DFT results

| compound | symmetry | system | theory | remark | result | experiment |
|---|---|---|---|---|---|---|
| ilmenite-type CuVO3 | R-3 | Cd substituting for V, 1 in 8 | hybrid DFT (HSE06) | - | calculated gap between filled and empty levels 0.839 eV; net spin moment of the cell 3 μB; largest spin moment on one atom 0.715 μB | - |
| SnCu2Sr | P63/mmc | - | DFT-PBEsol | - | lattice constant a 4.413 Å; lattice constant c 10.51 Å; density 6.246 g/cm³; mean distance to the nearest neighbour 2.708 Å; shortest distance between two atoms 2.587 Å | - |
| Pt2Pd2Fe | Cm | - | hybrid DFT (HSE06) | - | net magnetic moment 1.0 μB/atom | - |
| ScYCSe (11-20) surface | P63mc | 5.4 Å thick layer | PET-OMat-S (machine-learned potential) | - | surface energy 1.3 J/m2 | - |
| In6Pt4Ba (0 0 1) surface | I-42m | 10.0 Å thick layer | DFT-PBEsol | - | work function 4.2 eV | - |
| GaInP2 (0 1 0) surface | Cm | 4.0 Å thick layer | hybrid DFT (HSE06) | - | calculated band gap 2.5 eV | bulk GaInP2 (phase not stated): band gap = 1.8 eV |
| CdSr2TeO6 (0 1 0) surface | C2/m | 8.6 Å thick layer | r2SCAN+D4 | - | ionization energy 6.3 eV | - |
| Ga4ZnMg3 (1 0 0) surface | Immm | 6.0 Å thick layer | DFT (r2SCAN) | - | density of states within about 0.2 eV of the Fermi level 0.366 states/eV per atom | - |
| AgTi2 (1 0 1) surface | I4/mmm | 8.4 Å thick layer | DFT (r2SCAN) | - | work function 3.4 eV | - |
| Cu2AgMg (1 0 0) surface | I4/mmm | 9.6 Å thick layer | SCAN+rVV10 | - | calculated band gap 0.0 eV | - |
| Au2Ti | I4/mmm | Ag_Au, sublattice concentration 1/18 | DFT-PBEsol | - | density of states within about 0.4 eV of the Fermi level 0.689 states/eV per atom; spin polarisation near the Fermi level 19.68 %; net spin moment of the cell 2.678 μB; largest spin moment on one atom 0.257 μB | - |
| PoSe3 | Im-3m | (001) surface, 11.7 Å film | DFT (r2SCAN) | doubtful: the k-mesh, or the interpolation on it, may be too coarse | mean distance to the nearest neighbour 2.825 Å; distance between the film's outermost nuclei 9.680 Å; shortest distance between two atoms 2.583 Å | - |